First-principles data

[r²SCAN+rVV10] CaAs2O6 (P-31m, trigonal), (11-22) slab: surface energy = 1.12 J/m²
[r²SCAN+rVV10] ordered In0.2Al0.8Sb (I-4, tetragonal), (310) slab (remark: perhaps lowered by a distortion): surface energy = 0.80 J/m²
[r²SCAN] ScCuGe (F-43m), (311) surface: surface energy = 1.77 J/m²
[r²SCAN] Fe2MnGa (Fm-3m), (100) surface (remark: perhaps lowered by a distortion): surface energy = 1.51 J/m²
[r²SCAN] MgCoCrS4 (Imma), (110) surface (remark: may be polar): surface energy = 0.82 J/m²
[r²SCAN+rVV10] C2H4B7N7 (Pm, monoclinic), (001) slab: surface energy = 0.17 J/m²
[r²SCAN] zirconium silicide ZrSi2 (P42/nmc, tetragonal), (101) slab: surface energy = 1.75 J/m²
[r²SCAN] Sc4Hf2Tc3Al3 intermetallic (P-3m1, trigonal), (01-14) slab: surface energy = 1.87 J/m²
[r²SCAN] Zn(OH)2·H2O (P1), (1-10) surface: surface energy = 0.37 J/m²
[r²SCAN] Ba2Te7O16 (C2, monoclinic), (110) slab: surface energy = 0.24 J/m²
[r²SCAN] lithium vanadium oxide LiVO3 (R3c, rhombohedral), (11-20) slab: surface energy = 0.85 J/m²
[GGA-PBEsol] chromium boride CrB2 (R-3m, rhombohedral), (01-12) slab, non-spin-polarized: surface energy = 3.38 J/m²
[r²SCAN] zinc gallium titanium nitride ZnGa2TiN4 (I-42m, tetragonal), (110) slab: surface energy = 1.88 J/m²
[r²SCAN] Na2Li2B2O5 (Cmcm, orthorhombic), (110) slab, same facet, different termination (remark: may be polar): surface energy = 0.86 J/m²
[r²SCAN] yttrium tungsten nitride YWN3 (C2/c, monoclinic), (110) slab (remark: perhaps lowered by a distortion): surface energy = 1.36 J/m²
[r²SCAN+rVV10] InGeTe2 (P21/c, monoclinic), (100) slab: surface energy = 0.22 J/m²
[r²SCAN+rVV10] NOF3 (R3m, rhombohedral), (10-14) slab: surface energy = 0.08 J/m²
[r²SCAN] lutetium nickel carbide LuNiC2 (Cm, monoclinic), (22-1) slab, non-spin-polarized: surface energy = 1.83 J/m²
[r²SCAN] ZnSiAs2 (P-4m2, tetragonal), (210) slab: surface energy = 0.77 J/m²
[r²SCAN+rVV10] SbTe4 (R-3m, rhombohedral), (12-35) slab: surface energy = 0.23 J/m²
[r²SCAN+rVV10] bismuth selenide Bi3Se4 (R-3m, rhombohedral), (0001) slab: surface energy = 0.16 J/m²
[GGA-PBEsol] FeAl3N4 (P63mc), (0001) surface (remark: may be polar): surface energy = 1.98 J/m²
[r²SCAN] MnCo3 intermetallic (P4/mmm, tetragonal), (111) slab: surface energy = 2.44 J/m²
[r²SCAN+U] ZnMo2O4 (Fd-3m), (100) surface: surface energy = 1.51 J/m²